bare (010) face of beta-Ga2O3, surface Ga atom (bonded to 3 O, and to As of the adsorbate; level with the adsorbate-free surface's top heavy atom; one of 2 alike) beside reacted AsH3 (split into AsH2 (on Ga) and H (on O)), coverage 0.73 per nm² by r²SCAN on r²SCAN+rVV10 geometries (remark: the surface is metastable, as it has a lower form; other products may be lower) → Bader charge on Ga in the ground state 1.67 e, final-state Bader charge of Ga, including the core-hole charge 1.93 e